Task: estimate the CCSD(T)//PBE0-D3(BJ) result for the gas-phase reaction InCl2(OSiMe3) → InCl2 + OSiMe3 (remark: not checked against measurements).
Answer: bond dissociation enthalpy, ΔH_298 369.7 kJ/mol

Task: estimate the RPBE result for the Si adatom on Si/Ti-terminated Mn5Si3-type Ti5Si3(10-10) (ideal cut, lowest-energy termination) (remark: the same calculation in r2SCAN missed its lab check on pure metals' adatoms; a lower form of the defect may exist).
Answer: diffusion barrier E$_m$ along [001] 0.27 eV and Arrhenius activation energy for diffusion (formation + migration) in direction [001], stoichiometric material at 300 °C 2.15 eV

Task: estimate the DFT (LDA) result for GdScO$_3$ crystallized in a perovskite lattice (pseudomorphic (001) layer, equibiaxial strain -2%, crystal symmetry P21/m, pseudocubic axis convention a ≤ b) (remark: the same calculation in PBEsol on the r2SCAN+rVV10 structure missed its lab check).
Answer: electronic dielectric constant along a 4.98, electronic dielectric constant ε$_∞$ along b 4.69 and ε^∞_cc 4.97

Task: estimate the r2SCAN+rVV10//rev-vdW-DF2 result for CH$_2$CHCCH adsorbed on the Mo(321) surface (remark: the same calculation in rev-vdW-DF2 missed its lab check on binding energies).
Answer: G$_{ads}$ (harmonic), 10 Pa, 200 °C -4.03 eV, G$_{ads}$ (harmonic), 10 Pa, 300 °C -3.72 eV and G$_{ads}$ (harmonic), 10 Pa, 400 °C -3.41 eV

Task: estimate the r2SCAN with half a core hole result for an O atom (neighbours Ga at 1.81 Å (which has 4 O), Zn at 1.86 Å (4 O), In at 2.07 Å (6 O)) in amorphous InGaZnO$_4$ with a low mass density of 5.24 g cm⁻³ (no defects, quench #1, broadening = 1 eV, energy calibrated to expt. ZnO peak) (remark: not checked against measurements; a learned potential made the glass).
Answer: O K-edge absorption cross section at the 1st of 2 peaks 1.14 Mb and O K-edge XAS intensity at the top of peak 2 of 2 (as a cross section) 0.88 Mb

Q: What does r2SCAN on r2SCAN+rVV10 geometries give for an m-HfO$_2$ ($\bar{1}$11) slab in vacuum (P21/c, 5 cation layers) (relaxed in-plane lattice parameters, as-cut surface areas, clean surfaces) (remark: not checked against measurements)?
A: The surface formation energy (mean of both faces) is 1.25 J m-2, the energy difference E − E$_m$ (m: bulk monoclinic P21/c phase) is 338.8 meV per cation and the absolute electrostatic potential energy difference between the vacuum regions on either side of the slab is 0.00 eV.

Task: estimate the TASK result for a C vacancy near the interface of SiO2 on 4H-SiC(11-20) (0.8 Å into the 4H-SiC from interface 2, at a site bonded to 1 O + 3 Si) (remark: one site in one model; a charge may be bound only by the small cell; an unsure charge correction; the same calculation in HSE06 missed its lab check).
Answer: U_eff (q = -2) -3.38 eV

Task: estimate the RPBE + transition-state theory with r2SCAN vibrations result for a single Si adatom on the Ca/Si-terminated surface of the CrB-type CaSi(001) slab (unreconstructed) (remark: the same calculation in r2SCAN missed its lab check on pure metals' adatoms; this ideal face wouldn't be stable in equilibrium).
Answer: log10 of the surface-defect hopping diffusivity in cm²/s at 300 °C, parallel to [100] -13.5

Task: estimate the DFT-PBEsol result for Sc substituting for Al at the Σ3 (112)[1-10] symmetric tilt grain boundary in L12 Al3Sc (0.61 solute atoms per nm²) (remark: not checked against measurements).
Answer: ΔE$_{seg}$, most stable site, referenced to the like site in bulk Al$_3$Sc (negative for binding) -1.70 eV

Task: estimate the r2SCAN-D4//ωB97X-D3(BJ) result for gaseous C7F8 (name: octafluorotoluene) (remark: not checked against measurements).
Answer: vertical electron detachment energy of the anion 1.97 eV

Task: estimate the r2SCAN with HSE06 band edges + a hydrogenic model with r2SCAN's band mass result for As on Si's site in diamond cubic Si in Fd-3m (remark: this method missed its lab check).
Answer: (0/+) thermodynamic transition level above the valence band edge 1.11 eV and (0/+) thermodynamic transition level below the conduction band edge 0.03 eV
Measurements on Si (Fd-3m) find a defect level below the conduction band of 0.054 eV (for As, donor, shallow). Measurements on Si (diamond, Fd-3m) find a defect level below the conduction band of 0.054 eV (for As, donor).

Q: What does r2SCAN+rVV10 give for a surface Zr atom (bonded to 8 O; 1.9 Å below the adsorbate-free surface's top heavy atom) beside reacted SiH2Cl2 (split into SiH2 (on O) and 2 × Cl (on Zr)) on hydroxylated monoclinic ZrO$_2$($\bar{1}$11) surface (4.5 bridging OH/nm²) (coverage = 0.75/nm2) (remark: other products may be lower)?
A: The smallest bond length d(Zr–O) is 2.06 angstrom and the maximum Zr–O bond length is 2.40 angstrom.

Task: estimate the r2SCAN ΔSCF result for a substitutional aluminum impurity at the germanium site paired with the hydrogen interstitial ($\mathrm{Al_{Ge}}$–$\mathrm{H_{i}}$) in rutile GeO$_2$ (charge 0, atom: Al with 6 O at 1.82 to 1.99 Å, part of the defect) (remark: such values missed their lab check, which had only other elements).
Answer: Al 2p core-level binding energy shift relative to substitutional Al on the Ge site in charge state -1 0.59 eV, initial-state contribution to the Al 2p core-level shift relative to substitutional Al on the Ge site in charge state -1 0.59 eV and final-state contribution to the Al 2p core-level shift relative to Al on the Ge site in charge state -1 0.00 eV

Task: estimate the DFT-r2SCAN result for charge-compensated La-doped tetragonal Hf$_{0.75}$Zr$_{0.25}$O$_2$ (P42/nmc) with La on 6.25% of cation sites and vacancies on 1.56% of O sites (fully relaxed Hf$_{23}$Zr$_7$La$_2$O$_{63}$ supercell, one special quasi-random structure) (remark: not checked against measurements; the tetragonal cell is distorted, and is tetragonal only on average).
Answer: computed band-gap energy (counting any defect levels) 4.41 eV

Q: What does CCSD(T)//ωB97X-D3(BJ) give for the silyl-transfer reaction MoCl$_4$ + Si$_2$H$_6$ → Mo(SiH$_3$)Cl$_3$ + SiH$_3$Cl in the gas phase (remark: not checked against measurements)?
A: The ΔH$_{rxn}$ at 298 K is -15.5 kJ/mol.

Task: estimate the DFT-r2SCAN result for an O atom (bonded to 1 In, 1 Ga and 1 Zn at 1.81 to 2.12 Å) in amorphous mixed oxide of indium, gallium and zinc in the atomic proportions 1:1:2 (defect-free, melt-quenched sample 4) (remark: such values missed their lab check; a learned potential made the glass).
Answer: ¹⁷O quadrupole coupling constant (C_Q) 3.67 MHz and electric-field-gradient (EFG) asymmetry η 0.79

Task: estimate the DFT-r2SCAN result for F on O's site in amorphous In-Ga-Zn oxide (In:Ga:Zn = 1:4:1) (at an O site originally bonded to Ga at 1.82 Å, Ga at 1.83 Å, Zn at 2.02 Å) (remark: a learned potential made the glass; not checked against measurements; one site in one model; the ion has left its site, so it's more like an interstitial near a neutral vacancy).
Answer: (−/+) thermodynamic transition level below the conduction band edge -0.35 eV

Q: What does ωB97X-D3(BJ) give for gaseous MgH⁺ (singlet, cation of: magnesium monohydride)?
A: The stockholder (Hirshfeld) charge on Mg is 1.10 e and the stockholder (Hirshfeld) charge on H is -0.10 e.

Task: estimate the DFT-PBEsol result for the band of the skeletal bend at CH bonded to two C and Ru (mixed with the antisymmetric Ru-C stretch of CH bonded to two C and Ru; one mode per cell) at the reacting site after the step O-H* + Ru(EtCp)(dmpd) → O-Ru(EtCp)* + Hdmpd (dmpd = 2,4-dimethylpentadienyl) on α-cristobalite SiO2(101) with 4.9 single silanols per nm² (1.6 nm² cell) (remark: such values missed their lab check in r2SCAN+rVV10; the product may have lower forms).
Answer: band position (harmonic approximation) 564 cm^-1

Task: estimate the DFT-PBEsol result for a 5-atom Ru cluster on Ir(111) (lowest form found, unreacted with the surface) (remark: the same calculation in r2SCAN+rVV10 missed its lab check).
Answer: binding energy per atom relative to isolated adatoms (positive = bound) 0.82 eV, single-atom removal energy, referenced to an isolated adatom on the surface 1.08 eV, formation energy per atom relative to the bulk metal 1.27 eV, cohesive energy per atom of the adsorbed cluster, including its bonding to the surface, vs. free atoms (positive = bound) 6.50 eV and fragmentation energy into adsorbed clusters of 3 and 2 atoms 1.39 eV

Q: What does DFT-r2SCAN give for an O atom (bonded to 3 Ga; 3.06 Å from the defect) at an O vacancy (charge 0; the missing O was bonded to 3 Ga; nearest metals Ga at 1.1 Å, Ga at 1.7 Å, Ga at 2.6 Å, Ga at 3.1 Å and Ga at 3.5 Å) in glassy Ga$_2$O$_3$ (remark: such values missed their lab check; a learned potential made the glass)?
A: The ¹⁷O quadrupole coupling constant (C_Q) is 5.75 MHz and the electric-field-gradient (EFG) asymmetry η is 0.24.

Task: estimate the r2SCAN-D4//ωB97X-D3(BJ) result for the post-reaction complex of the ligand exchange GaF$_3$ + BCl$_3$ → GaClF$_2$ + BCl$_2$F in the gas phase (multiplicity = 1) (remark: not checked against measurements).
Answer: H(298 K) − ΣH(free reactants, 298 K) -128.3 kJ/mol

Q: What does transition-state theory on ωB97M(2)//PBE0-D3(BJ) give for the gas-phase reaction IrCl(PF3)2 + H2 → IrH(PF3)2 + HCl (remark: not checked against measurements; the saddle lies below the separated products; oxidative addition wasn't searched)?
A: The log10 of the reaction frequency per molecule (s⁻¹) in 100 Pa of co-reactant at 200 °C is -4.5, the log10 of the reaction frequency per molecule (s⁻¹) in 100 Pa of co-reactant at 300 °C is -2.1 and the log10 of the reaction frequency per molecule (s⁻¹) in 100 Pa of co-reactant at 400 °C is -0.5.

Task: estimate the RPBE-D3//r2SCAN+rVV10 result for AlMe2Cl on the clean, unpassivated InAs(110) surface (0.64 intact molecules per nm²) (remark: the same calculation in r2SCAN+rVV10 missed its lab check).
Answer: adsorption energy with respect to 1/2 (AlMe2Cl)2(g) -0.75 eV